Simulation summary

Crystal  Symmetry  System  Theory  Computed bandgap energy [eV]
In2SeS  P-6m2, #187  -0.5% axial strain in the [11-20] direction  PBE+D3(BJ)  0.54